Calculated properties

CoMn3N4 (I-42m)
functional: r2SCAN
absorption of a small sphere in water (400 to 700 nm): 20 μm²/μm³
absorption of a small sphere in water (700 to 1350 nm): 7.9 μm²/μm³